{"compound": "a-Al₂O₃ covered by Nb₃Ir", "method": "r2SCAN", "remark": "a learned potential made the glass; this method failed a lab check: effective work function on HfO₂", "effective work function [eV]": 4.025}
{"compound": "a-HfO₂ covered by crystalline Sc₃Lu, with 7 interfacial O atoms per nm²", "method": "r2SCAN", "remark": "a learned potential made the glass; this method failed its lab check", "effective work function [eV]": 3.301}